Computed values

Formula & Symmetry & System & Theory & Remark & Result \\
\hline
trigonal Ta4Al2CN & #164 & - & SevenNet-0 (machine-learned potential) & - & minimum optical phonon frequency ω_min at the Γ point (imaginary modes negative) 40.20 cm⁻¹ \\
rhombohedral MgCoO3 & #148 & (0001) slab, 9.0 Å thin film & optPBE-vdW & doubtful: it includes the strain energy of another functional's geometry & γ_surf 1.07 J m⁻² \\
NaCl-type DyS & - & - & r²SCAN+SOC & not the ground state & DOS within ~0.2 eV of E_F 2.054 states/eV per atom; largest atomic spin magnetic moment 4.283 Bohr magnetons; maximum absolute site-resolved orbital moment m_orb 0.974 Bohr magnetons \\
hexagonal RhZn2Ga & #194 & (0001) slab, 4.0 Å thin film & LDA & doubtful: it includes the strain energy of another functional's geometry & γ_surf 1.38 J m⁻² \\